Computed values

formula; system; theory; remark; result
pristine Si(001)(2×1); band of the symmetric Si-H stretch of SiH2 bonded to two Ge (one mode per cell) at the reacting site after the step SiH2(g) → SiH2* (at neighbouring atoms of two dimers in one row (bare Ge and bare Ge)), 2.4 nm² cell; rev-vdW-DF2; the product may have lower forms; average length of the stretching bonds 1.504 angstrom
(101)-oriented alpha-cristobalite SiO₂ with 4.9 Q3 Si-OH surface sites per nm²; band of the symmetric C-H stretch of CH3 bonded to In (2 modes per cell) at the reacting site after the step O-H* + InMe3 → O-InMe2* + CH4, 1.6 nm² cell; r2SCAN+rVV10; the product may have lower forms; "average length of the stretching bonds 1.091 angstrom; Cartesian interatomic force constant along the bond 30.9 eV/Å²"